Calculated properties

We ran r2SCAN on Sr₂Ag₃ [#63] and found that its permittivity at 633 nm (ε1) is -8.0 and its permittivity at 633 nm (ε2) is 11. When Au₃InSn₂ [#139] is calculated with r2SCAN, the permittivity at 633 nm (ε1) is -33 and the permittivity at 633 nm (ε2) is 22. We ran r2SCAN on Ba₂Ag₅GaAl₄ [#38] and found that its permittivity at 633 nm (ε1) is -2.1 and its permittivity at 633 nm (ε2) is 22. When BaSr2Au2 [P21/m] is calculated with r2SCAN, the permittivity at 633 nm (ε1) is -7.3 and the permittivity at 633 nm (ε2) is 8.5.